First-principles data

At the LAK on r²SCAN geometries level, a Ga atom (neighbours O at 1.84, 1.85, 1.88 and 1.88 Å; H at 2.18 Å; nearest metal Zn at 2.85 Å; 2.18 Å from the defect) at interstitial H (charge 0; as H on metal; nearest metals Zn at 1.7 Å, Ga at 2.2 Å, Zn at 2.8 Å, Ga at 2.8 Å and Ga at 3.0 Å) in InGaZnO4 in the amorphous state (remark: a learned potential made the glass; the isotropic part lacks core polarization; this form is never the stable one in HSE06) shows an A_iso(⁶⁹Ga) of -73.2 MHz, a smallest-magnitude principal component of the ⁶⁹Ga HFC tensor of -67.3 MHz, a principal ⁶⁹Ga hyperfine coupling constant of intermediate magnitude of -75.3 MHz and a ⁶⁹Ga hyperfine coupling Azz (largest-magnitude principal value) of -76.9 MHz. According to HSE06-D3//r²SCAN+rVV10, SiMe3Cl adsorbed on amorphous SiO2 with 4.1 OH per nm² (coverage 0.69 per nm², intact) (remark: the same calculation in r2SCAN+rVV10 missed its lab check; one small patch, and a learned potential made the glass; the surface is metastable, as it has a lower form) has an adsorption energy, negative when adsorption is favourable of -0.99 eV. At the RPBE on rescaled r²SCAN geometries level, O migration by the interstitial mechanism in Ru in P63/mmc (remark: the same calculation in r2SCAN missed its lab check on diffusivities; reaching this path from the most stable site may cost more) shows an activation barrier for 3D migration neglecting zero-point vibrational energy of 1.31 eV and a ZPE-corrected 3D migration barrier (ZPE from r2SCAN) of 1.27 eV. At the rev-vdW-DF2//r²SCAN+rVV10 level, the reaction O-H* + HfCp2Cl2 → O-Hf(C5H5)Cl2* + CpH (HfCp2Cl2 = dichlorobis(cyclopentadienyl)hafnium) at a full inhibitor layer of (dimethylamino)trimethylsilane (bound by SiMe3(NMe2) + H* → SiC3H9* + C2H7N; 2.5 per nm²), less one molecule per cell, on amorphous HfO2 film surface with an areal OH density of 6.7/nm² (cell footprint 1.19 nm²) (remark: not checked against measurements; from a constrained structure, not a true saddle; one patch of a glass that a learned potential made) shows a TS energy relative to separated reactants of 1.52 eV, an activation barrier relative to the adsorbed state of 2.47 eV and a ΔE‡ shift of the TS level by the inhibitor (inhibited − uninhibited, best site on each) of 1.94 eV.